Simulation summary

Task: estimate the r2SCAN result for a Ga atom (bonded to 5 O at 1.87 to 2.04 Å) in Ga<sub>2</sub>O<sub>3</sub> in the amorphous state (undefected host, quenched structure no. 4) (remark: such values missed their lab check; a learned potential made the glass).
Answer: quadrupole coupling C_Q of ⁷¹Ga 8.2 MHz and field-gradient asymmetry η 0.83

Task: estimate the r2SCAN result for a Ga atom (with a share of the trapped electrons; neighbours O at 1.89, 1.93, 2.01 and 2.31 Å; nearest metal Zn at 2.73 Å; 1.78 Å from the defect) at an O vacancy (charge 0; the missing O was bonded to 1 In, 1 Ga and 2 Zn; nearest metals In at 1.5 Å, Ga at 1.8 Å, Zn at 1.8 Å, Zn at 2.8 Å and Ga at 3.7 Å) in amorphous indium gallium zinc oxide with an atomic ratio of In:Ga:Zn = 2:1:1 (remark: such values missed their lab check; a learned potential made the glass).
Answer: quadrupole coupling C_Q of ⁷¹Ga 18.5 MHz and field-gradient asymmetry η 0.64

Task: estimate the r2SCAN with semicore states result for a Ga atom (bonded to 4 O at 1.84 to 1.88 Å) in amorphous InGaZnO4 of low density (5.24 g/cm³) (defect-free, quenched sample 8) (remark: such values missed their lab check; a learned potential made the glass).
Answer: quadrupole coupling C_Q of ⁷¹Ga 12.0 MHz

Task: estimate the LAK on r2SCAN geometries result for a Ga atom (with a share of the trapped electrons; neighbours O at 1.84, 1.85 and 1.92 Å; nearest metal Ga at 2.51 Å; 1.55 Å from the defect) at an O vacancy (charge 0; the missing O was bonded to 1 In and 3 Ga; nearest metals Ga at 1.4 Å, Ga at 1.5 Å, Ga at 2.4 Å, In at 2.4 Å and Ga at 3.2 Å) in amorphous indium gallium zinc oxide with an atomic ratio of In:Ga:Zn = 1:3:2 (remark: such values missed their lab check; a learned potential made the glass).
Answer: quadrupole coupling C_Q of ⁷¹Ga 16.4 MHz and field-gradient asymmetry η 0.24

Task: estimate the r2SCAN result for a Ga atom (bonded to 5 O; 3.15 Å from the defect) at an O vacancy holding one H (charge -1; as H on metal; the missing O was bonded to 3 Ga; nearest metals Ga at 1.4 Å, Zn at 2.0 Å, Ga at 2.3 Å, Zn at 3.0 Å and Ga at 3.2 Å) in amorphous indium gallium zinc oxide with an atomic ratio of In:Ga:Zn = 1:2:1 (remark: such values missed their lab check; a learned potential made the glass; metals trap two of the electrons, and in HSE06 such forms are almost never as stable as charge +1).
Answer: quadrupole coupling C_Q of ⁷¹Ga 26.7 MHz and field-gradient asymmetry η 0.20

Task: estimate the r2SCAN result for a Ga atom (neighbours O at 1.82, 1.82 and 1.97 Å; H at 1.54 Å; nearest metal Ga at 2.91 Å; 1.54 Å from the defect) at an O vacancy holding two H (charge 0; as two H on metals; the missing O was bonded to 1 In and 2 Ga; nearest metals Ga at 1.9 Å, Ga at 2.0 Å, In at 2.2 Å, In at 3.5 Å and Ga at 3.7 Å) in amorphous In-Ga-O with In:Ga = 1:1 (remark: such values missed their lab check; a learned potential made the glass).
Answer: quadrupole coupling C_Q of ⁷¹Ga 31.2 MHz and field-gradient asymmetry η 0.20

Task: estimate the LAK on r2SCAN geometries result for a Ga atom (bonded to 4 O; 3.96 Å from the defect) at interstitial H (charge +1; as a hydroxyl; nearest metals In at 2.5 Å, In at 2.7 Å, In at 2.7 Å, In at 2.9 Å and In at 3.0 Å) in amorphous In-Ga oxide (In:Ga = 3:1) (remark: such values missed their lab check; a learned potential made the glass; includes a lasting rearrangement of the glass).
Answer: quadrupole coupling C_Q of ⁷¹Ga 31.1 MHz

Task: estimate the r2SCAN result for a Ga atom (bonded to 5 O; 3.85 Å from the defect) at an O vacancy holding two H (charge +2; as one H on metal and a hydroxyl; the missing O was bonded to 2 Ga and 2 Zn; nearest metals Ga at 1.8 Å, Zn at 2.6 Å, Zn at 2.9 Å, Ga at 3.0 Å and Zn at 3.1 Å) in amorphous Ga-Zn oxide (Ga:Zn = 1:1) (remark: such values missed their lab check; a learned potential made the glass; the sign means little, as η is near 1).
Answer: quadrupole coupling C_Q of ⁷¹Ga 9.4 MHz and field-gradient asymmetry η 0.99